Calculated properties

We ran PBEsol on HSE06 geometries on the (Au_Si + In_Si) complex in Si (charge +1, spin 1/2, about Cs symmetry, nucleus: Si with 3 Si at 2.33 to 2.35 Å and 1 In at 2.54 Å, 6.27 Å from the atom with the most spin) (remark: the isotropic part lacks core polarization) and found that its isotropic ²⁹Si hyperfine coupling a is -11.5 MHz and its axial ²⁹Si hyperfine coupling b (A∥ = a + 2b) is -6.76 MHz.

When the (Be_Si + F_C) complex in 4H-CSi (4H polytype, charge 0, spin 1/2, on the hexagonal site of Si and the quasi-cubic site of C, about C1 symmetry, nucleus: Si with 4 C at 1.87 to 1.89 Å, 2.92 Å from the atom with the most spin) is calculated with DD-PBE0 on HSE06 geometries (remark: this charge is never the stable one; the isotropic part lacks core polarization), the isotropic ²⁹Si hyperfine coupling a is -42.6 MHz and the axial ²⁹Si hyperfine coupling b (A∥ = a + 2b) is -1.98 MHz.

We ran PBEsol on HSE06 geometries on the (F_O + Y_Zr) complex in zircon-type O4SiZr (charge +1, spin 1/2, about C1 symmetry, nucleus: Si with 4 O at 1.60 to 1.67 Å, 1.67 Å from the atom with the most spin) (remark: the isotropic part lacks core polarization) and found that its isotropic ²⁹Si hyperfine coupling a is 14.5 MHz and its axial ²⁹Si hyperfine coupling b (A∥ = a + 2b) is -0.42 MHz.

We ran DD-PBE0 on HSE06 geometries on Al on Si's site next to Si on N's site in β-Si3N4 [P63/m] (charge +1, spin 1/2, on the N site with 3 Si at a mean 1.73 Å, about C1 symmetry, nucleus: Si with 4 N at 1.71 to 1.76 Å, 4.13 Å from the atom with the most spin) (remark: this charge is never the stable one; the isotropic part lacks core polarization) and found that its isotropic ²⁹Si hyperfine coupling a is -14.1 MHz and its axial ²⁹Si hyperfine coupling b (A∥ = a + 2b) is -1.66 MHz.